| crystal | case | theory | remark | result |
|---|---|---|---|---|
| W(110) surface covered by half a monolayer of oxygen on triply coordinated sites in a (2×1) pattern | MoCl5 adsorbed on a full inhibitor layer of aniline (bound by aniline → C6H6N* + ½ H2; 3.5 per nm²), less one molecule per cell,, cell footprint 1.70 nm², gas pressure set to 10 Pa | transition-state theory on optB88-vdW//r2SCAN+rVV10 | not checked against measurements; with estimated vibrations | log10 θeq of the intact molecule at 400 °C, neglecting reactions 0.0 |
| OH-terminated amorphous SiO2 (4.1 OH nm⁻²) | HfCl4 adsorbed on a full inhibitor layer of (tert-butyl)(dimethylamino)dimethylsilane (bound by SiMe2(tBu)(NMe2) + H* → SiC6H15* + C2H7N; 2.1 per nm²), 1.45 nm² supercell | transition-state theory on HSE06-D3(BJ)//r2SCAN+rVV10 | not checked against measurements; one patch of a glass that a learned potential made; the slab has a lower form; with estimated vibrations | activation energy of non-dissociative desorption at 250 °C (Arrhenius) 0.85 eV; log10(k_des/s⁻¹) for molecular desorption at 150 °C 7.6; log10(k_des/s⁻¹) for molecular desorption at 250 °C 9.6; log10(k_des/s⁻¹) for molecular desorption at 350 °C 10.9 |
| pristine Ru(0001) | full inhibitor layer of (dimethylamino)dimethyl(octyl)silane (bound by SiMe2(nOct)(NMe2) → SiC12H28N* + ½ H2), inhibitor coverage 1.9 nm⁻² (molecules), 1.57 nm² cell | r2SCAN+rVV10 | a molecule has in effect broken | mean d(C-Ru) of the bonds to the surface 2.22 Å; mean d(N-Ru) of the bonds to the surface 2.31 Å; mean d(Si-Ru) of the bonds to the surface 2.39 Å; average Bader charge on each molecule's largest adsorbed fragment -0.38 e; dipole moment change per cell with respect to the uninhibited surface (positive end outward = positive) 1.71 e Å |
| unpassivated a-HfO2 slab without adsorbates | MoF6 adsorbed, 1.19 nm² supercell | r2SCAN+rVV10 | a lower, reacted state exists; includes a rearrangement of the surface; one patch of a glass that a learned potential made | adsorption energy for molecular (undissociated) adsorption, negative if favourable -3.09 eV |
| clean TiN(100) | reaction MoO2Cl2 → MoO2Cl2* (between the inhibitors) at a full inhibitor layer of butanoic acid (bound by nPrCOOH → C4H7O2* + ½ H2; 5.6 per nm²), less one molecule per cell,, cell footprint 1.78 nm², gas pressure set to 10 Pa | transition-state theory on rev-vdW-DF2//r2SCAN+rVV10 | not checked against measurements; from a constrained structure, not a true saddle; the top may be a constrained point on the way into the layer; with estimated vibrations | log10 of the backward rate constant (s⁻¹) at 400 °C 4.3 |
| pristine Cu(100) | reaction [C6H5N]H* + Hf(NMe2)4 → [C6H5N]Hf(NMe2)3* + HNMe2 (Hf(NMe2)4 = tetrakis(dimethylamido)hafnium) at a full inhibitor layer of aniline (bound by aniline → C6H6N* + ½ H2; 3.9 per nm²), less one molecule per cell,, 1.01 nm² supercell | r2SCAN+rVV10 | not checked against measurements | apparent barrier (transition state vs. separated reactants) 0.24 eV; ΔE‡ (from the adsorbed state) 1.32 eV; E(adsorbed products) − E(separated reactants) -0.61 eV; reaction energy between isolated reactants and isolated products 0.19 eV |
| pristine Mo(110) | reaction Mo(CO)6 → Mo(CO)6* (between the inhibitors) at a full inhibitor layer of iodoethane (bound by EtI → C2H5* + I*; 2.6 per nm²), less one molecule per cell,, cell footprint 1.54 nm², gas pressure set to 10 Pa | transition-state theory on rev-vdW-DF2//r2SCAN+rVV10 | not checked against measurements; from a constrained structure, not a true saddle; the inhibitors move aside, over an unknown barrier; the top is only an upper limit; the top may be a constrained point on the way into the layer; with estimated vibrations | log10(net TOF / s⁻¹) at 150 °C, without competing reactions 4.2; log10(net TOF / s⁻¹) at 250 °C, without competing reactions 4.2; log10(net TOF / s⁻¹) at 350 °C, without competing reactions 4.1 |